| Crystal | System | Functional | Remark | Initial-state O 1s binding-energy shift (relative to its element's mean in the defect-free film) [eV] | Initial-state O 1s binding-energy shift (relative to the same atom without the defect) [eV] |
|---|---|---|---|---|---|
| amorphous oxide with a metal composition of In:Ga:Zn = 3:2:1 | O atom (bonded to 3 In and 1 Ga; 3.40 Å from the defect) at interstitial H (charge -1; as a hydroxyl; nearest metals Ga at 2.5 Å, Ga at 2.6 Å, Ga at 2.6 Å, In at 2.8 Å and In at 2.8 Å) | DFT (r2SCAN) | not checked against measurements; a learned potential made the glass; it may ionize in a larger cell; metals trap two of the electrons, and in HSE06 such forms are almost never as stable as charge +1; includes a lasting rearrangement of the glass; without the cell's charged background, about 0.2 eV higher per unit of positive charge; with the core hole its sign may differ | 0.23 | 0.33 |
| reduced-density amorphous InGaZnO4 (ρ = 5.24 g cm⁻³) | O atom (bonded to 3 In and 1 Zn; 2.78 Å from the defect) at interstitial H (charge +1; as a hydroxyl; nearest metals Ga at 2.4 Å, Ga at 2.6 Å, In at 2.8 Å, In at 3.1 Å and Zn at 3.3 Å) | DFT (r2SCAN) | not checked against measurements; a learned potential made the glass; includes a lasting rearrangement of the glass; without the cell's charged background, about 0.2 eV higher per unit of positive charge; with the core hole its sign may differ | 0.04 | 0.06 |
| amorphous oxide with a metal composition of In:Ga:Zn = 5:1:6 | O atom (bonded to 2 In and 2 Zn; 3.37 Å from the defect) at an O vacancy with one H 2.0 Å away (charge -1; as H on metal; the missing O was bonded to 1 In, 1 Ga and 1 Zn; the metals nearest to the vacant site are Zn at 1.6 Å, Ga at 1.7 Å, In at 2.3 Å, Zn at 3.4 Å and In at 3.4 Å) | DFT (r2SCAN) | not checked against measurements; a learned potential made the glass; it may ionize in a larger cell; metals trap two of the electrons, and in HSE06 such forms are almost never as stable as charge +1; without the cell's charged background, about 0.2 eV higher per unit of positive charge; with the core hole its sign may differ | 0.36 | -0.03 |
| Ga2O3 with an amorphous structure | O atom (bonded to 3 Ga; 3.99 Å from the defect) at interstitial H (charge -1; as H on metal; nearest metals Ga at 1.5 Å, Ga at 2.5 Å, Ga at 2.8 Å, Ga at 3.2 Å and Ga at 3.4 Å) | DFT (r2SCAN) | not checked against measurements; a learned potential made the glass; usually not the lowest form at this charge; without the cell's charged background, about 0.2 eV higher per unit of positive charge; with the core hole its sign may differ | -0.56 | -0.67 |
| amorphous oxide with a metal composition of In:Ga:Zn = 3:1:1 | O atom (bonded to 4 In; 3.51 Å from the defect) at an O vacancy holding one H (charge -1; as H on metal; the missing O was bonded to 4 In; nearest metals In at 2.2 Å, In at 2.3 Å, In at 2.5 Å, In at 2.6 Å and Ga at 3.5 Å) | DFT (r2SCAN) | not checked against measurements; a learned potential made the glass; it may ionize in a larger cell; metals trap two of the electrons, and in HSE06 such forms are almost never as stable as charge +1; without the cell's charged background, about 0.2 eV higher per unit of positive charge; with the core hole its sign may differ | 0.44 | 0.02 |
| amorphous In-Zn oxide (In:Zn = 5:1) | O atom (bonded to 2 In and 1 Zn; 2.70 Å from the defect) at two interstitial H from a split H2 (charge 0; as one H on metal and a hydroxyl; the metals nearest to either H are In at 1.8 Å, Zn at 2.3 Å, Zn at 2.4 Å, In at 2.8 Å and In at 2.8 Å) | DFT (r2SCAN) | not checked against measurements; a learned potential made the glass; with the core hole its sign may differ | -0.21 | -0.13 |
| amorphous In-Ga-Zn oxide (In:Ga:Zn = 1:1:2) | O atom (bonded to 2 Ga and 1 Zn; 2.76 Å from the defect) at an O vacancy holding one H (charge +1; as H on metal; the missing O was bonded to 2 Ga and 1 Zn; nearest metals Ga at 1.7 Å, Zn at 2.1 Å, Ga at 2.4 Å, Zn at 3.5 Å and Zn at 3.6 Å) | DFT (r2SCAN) | not checked against measurements; a learned potential made the glass; without the cell's charged background, about 0.2 eV higher per unit of positive charge; with the core hole its sign may differ | 0.43 | 0.02 |
| amorphous oxide with a metal composition of In:Ga:Zn = 1:2:1 | O atom (bonded to 2 Ga and 1 Zn; 2.99 Å from the defect) at interstitial H (charge -1; as H on metal; nearest metals Ga at 1.6 Å, Ga at 2.7 Å, Ga at 2.9 Å, Zn at 3.2 Å and Zn at 3.4 Å) | DFT (r2SCAN) | not checked against measurements; a learned potential made the glass; usually not the lowest form at this charge; without the cell's charged background, about 0.2 eV higher per unit of positive charge; with the core hole its sign may differ | -0.29 | 0.10 |
| amorphous ternary oxide containing indium and gallium in a mole ratio of 3 to 1 | O atom (bonded to 4 In; 3.16 Å from the defect) at an O vacancy (charge 0; the missing O was bonded to 3 In and 1 Ga; nearest metals Ga at 1.6 Å, In at 2.0 Å, In at 2.3 Å, In at 2.7 Å and Ga at 3.4 Å) | DFT (r2SCAN) | not checked against measurements; a learned potential made the glass; it may ionize in a larger cell; with the core hole its sign may differ | 0.24 | 0.01 |
| amorphous oxide with a metal composition of In:Ga:Zn = 2:1:2 | O atom (bonded to 2 In and 1 Ga; to 2 In and 2 Ga without the defect; 2.58 Å from the defect) at an O vacancy with one H 3.2 Å away (charge -1; as H on metal; the missing O was bonded to 1 In, 1 Ga and 2 Zn; the metals nearest to the vacant site are Ga at 1.5 Å, In at 1.9 Å, Zn at 2.2 Å, In at 3.0 Å and In at 3.6 Å) | DFT (r2SCAN) | not checked against measurements; a learned potential made the glass; metals trap two of the electrons, and in HSE06 such forms are almost never as stable as charge +1; without the cell's charged background, about 0.2 eV higher per unit of positive charge; with the core hole its sign may differ | -0.42 | -0.33 |
| amorphous oxide with a metal composition of In:Ga:Zn = 1:4:1 | O atom (bonded to 3 Ga; 3.46 Å from the defect) at an O vacancy holding one H (charge +1; as H on metal; the missing O was bonded to 2 Ga and 1 Zn; nearest metals Ga at 1.7 Å, Ga at 2.2 Å, Zn at 2.7 Å, Ga at 2.9 Å and Ga at 3.5 Å) | DFT (r2SCAN) | not checked against measurements; a learned potential made the glass; without the cell's charged background, about 0.2 eV higher per unit of positive charge; with the core hole its sign may differ | 0.59 | 0.13 |
| amorphous ternary oxide containing indium and zinc in a mole ratio of 1 to 2 | O atom (bonded to 2 In and 2 Zn; 3.92 Å from the defect) at an O vacancy (charge 0; the missing O was bonded to 5 Zn; nearest metals Zn at 1.7 Å, Zn at 1.8 Å, Zn at 2.0 Å, Zn at 2.1 Å and Zn at 2.5 Å) | DFT (r2SCAN) | not checked against measurements; a learned potential made the glass; it may ionize in a larger cell; with the core hole its sign may differ | 0.04 | -0.20 |
| amorphous ternary oxide containing indium and gallium in a mole ratio of 1 to 5 | O atom (bonded to 3 Ga; 2.37 Å from the defect) at an O vacancy (charge +2; the missing O was bonded to 3 Ga; nearest metals Ga at 1.8 Å, Ga at 2.0 Å, Ga at 2.3 Å, Ga at 2.5 Å and Ga at 3.2 Å) | DFT (r2SCAN) | not checked against measurements; a learned potential made the glass; includes a lasting rearrangement of the glass; without the cell's charged background, about 0.2 eV higher per unit of positive charge; with the core hole its sign may differ | 0.44 | 0.27 |
| amorphous ternary oxide containing indium and zinc in a mole ratio of 2 to 1 | O atom (bonded to 4 In; 2.59 Å from the defect) at interstitial H (charge -1; as H on metal; nearest metals In at 1.9 Å, In at 1.9 Å, In at 2.5 Å, In at 3.1 Å and In at 3.4 Å) | DFT (r2SCAN) | not checked against measurements; a learned potential made the glass; the structure isn't a minimum in HSE06; usually not the lowest form at this charge; includes a lasting rearrangement of the glass; without the cell's charged background, about 0.2 eV higher per unit of positive charge; with the core hole its sign may differ | 0.33 | -0.09 |
| amorphous oxide with a metal composition of In:Ga:Zn = 5:1:3 | O atom (bonded to 2 In and 2 Zn; 2.84 Å from the defect) at an O vacancy with one H 2.5 Å away (charge -1; as H on metal; the missing O was bonded to 3 In and 1 Zn; the metals nearest to the vacant site are In at 1.6 Å, In at 1.8 Å, Zn at 2.7 Å, In at 2.7 Å and In at 3.3 Å) | DFT (r2SCAN) | not checked against measurements; a learned potential made the glass; metals trap two of the electrons, and in HSE06 such forms are almost never as stable as charge +1; without the cell's charged background, about 0.2 eV higher per unit of positive charge; with the core hole its sign may differ | -0.17 | -0.03 |
| amorphous ternary oxide containing gallium and zinc in a mole ratio of 1 to 1 | O atom (bonded to 1 Ga and 2 Zn; 3.87 Å from the defect) at interstitial H (charge -1; as a hydroxyl; nearest metals Ga at 2.4 Å, Zn at 2.5 Å, Zn at 2.5 Å, Ga at 2.8 Å and Ga at 3.0 Å) | DFT (r2SCAN) | not checked against measurements; a learned potential made the glass; metals trap two of the electrons; without the cell's charged background, about 0.2 eV higher per unit of positive charge; with the core hole its sign may differ | -0.20 | -0.18 |